Simulation summary

When the (11-20) surface of Fr4MnCl6 (R-3c) (no spin) is calculated with r2SCAN+U+rVV10, the VBM depth below vacuum is 5.06 eV.
We ran DFT-r2SCAN on a (100)-oriented surface of Na₂SiO₃ (sodium metasilicate) (Cmc2₁) and found that its VBM depth below vacuum is 4.76 eV.
We ran r2SCAN+rVV10 on the (010) NaAsSe₂ surface (Pc) and found that its VBM depth below vacuum is 5.31 eV.
When the (110) Al₂GeS surface (I-42d) is calculated with r2SCAN+rVV10, the VBM depth below vacuum is 5.23 eV.
We ran DFT-r2SCAN on the (010) SiNF surface (Pca2₁) and found that its VBM depth below vacuum is 8.72 eV.
When the (100) Ba₃SiO surface (Pnma) is calculated with DFT-r2SCAN, the VBM depth below vacuum is 1.67 eV.
We ran DFT-r2SCAN on the (001) ZnMgBaP₂ surface (Pnma) and found that its VBM depth below vacuum is 3.38 eV.
We ran DFT-r2SCAN on the (010) surface of Rb3Na2SiP3 (Ibam) and found that its VBM depth below vacuum is 1.63 eV.